Calculations on O vacancy decorated with 2 H atoms near the amorphous La$_2$O$_3$/amorphous SiO$_2$ interface (in the amorphous SiO$_2$, 6.0 Å away from interface 1) with HISS (remark: one site in one model; a metastable level in HSE06; the passivant doesn't stay bonded at the defect; the defect moves or rebonds away from this site; its rebonding leaves an atom further out short of a bond; an unsure charge correction; the same calculation in HSE06 missed its lab check) yield a (+3/+2) charge transition level above the VBM of amorphous La$_2$O$_3$ of 1.25 eV.